AlN, iridium-for-aluminum substitution, charge -1, spin 3/2, about C3v symmetry, nucleus: Ir with 4 N at 2.10 to 2.14 Å, part of the defect and with the most spin
functional: HSE06
remark: transition-metal guests' couplings missed their lab check; much of the isotropic part may be the PAW potential's error; the PAW potential made test molecules' isotropic parts too large; the orbital term is left out, and may be large; the isotropic part lacks core polarization; in a test radical the isotropic part was over 25% off the all-electron value
principal ¹⁹³Ir hyperfine coupling constant (smallest in magnitude): -56.4 MHz
intermediate-magnitude principal value of the ¹⁹³Ir hyperfine tensor: -60.5 MHz
principal ¹⁹³Ir hyperfine coupling constant (largest in magnitude): -60.5 MHz